Calculations on HgSiAsH [P3m1, No. 156] with r2SCAN+rVV10 yield an electron DOS mass m$_{de}$ of 0.73 m_e, an effective density of states for electrons at T = 300 K of 1.5e+19 cm⁻³, a splitting between the lowest and second-lowest conduction bands of 0.69 eV, an effective hole mass of 0.72 m_e, a valence band DOS mass of 1.3 m_e and an effective density of states for holes at T = 300 K of 3.6e+19 cm⁻³. With r²SCAN, we obtain for Y2Pt4Ga3Si [P-4m2] an enthalpy of formation of -1.06 eV per atom. With r2SCAN+rVV10, we obtain for Ba$_{6}$TlSb$_{2}$I$_{3}$ [C2/m, No. 12] a thallium electric field gradient (V$_{zz}$) of -53.5 ×10²¹ V/m², a Tl quadrupolar asymmetry parameter η$_{Q}$ of 0.19, an antimony electric field gradient (V$_{zz}$) of 4.28 ×10²¹ V/m², a Sb quadrupolar asymmetry parameter η$_{Q}$ of 0.51, a Sb quadrupolar coupling magnitude of 56.3 MHz and a Sb NQR frequency ν$_{NQR}$ (highest line) of 16.1 MHz. Calculations on Sc$_{5}$MgNi$_{4}$ [P4/mmm, No. 123] with r²SCAN yield a Drude plasma energy ħΩ_p of 5.07 eV, an rms electron group velocity at E$_{F}$ of 5.01 ×10⁵ m/s, a figure of merit ρ$_{0λ}$ of 10.0 ×10⁻¹⁶ Ω m², a minimum plasma frequency of 4.71 eV, a maximum plasma frequency of 5.24 eV and a product of resistivity and electron mean free path along the most favourable axis of 9.33 ×10⁻¹⁶ Ω m². Calculations on Sr$_{3}$Cu$_{2}$Ga$_{7}$ [R$\bar{3}$m, No. 166] with r²SCAN yield a CIE 1976 lightness of 84, an a* value of -1, a CIE b* of 5 and a chroma (C*$_{ab}$) of 5. With r2SCAN+rVV10, we obtain for Hg$_{2}$AsCl$_{2}$ [C2/m, No. 12] an As–As nearest-neighbor distance of 2.40 Å, a nearest-neighbour Hg–Cl distance of 2.42 Å and a nearest-neighbour Hg–As distance of 2.49 Å. With r²SCAN, we obtain for LaScAu$_{2}$ [P4/mmm, No. 123] a ρλ product along the least favorable axis of 23.4 ×10⁻¹⁶ Ω m². With r2SCAN+rVV10 shifted to the HSE06 gap, we obtain for Ba$_{6}$SbAs$_{2}$P [P2$_{1}$/c, No. 14] a n$_{∞}$ of 2.76, a clamped-ion dielectric permittivity ε(∞) of 7.59, an index of refraction n for 589 nm light of 3.64, a double refraction at long wavelengths of 0.080, a Δn at 589 nm of 0.334 and a photon energy at which the direct absorption coefficient reaches 1 μm⁻¹ of 1.65 eV.